When niobium tungsten sulfide (NbWS4) in P2/m, #10 is calculated with r2SCAN+D3(BJ), the average volume per atom is 18.8 Å^3/atom.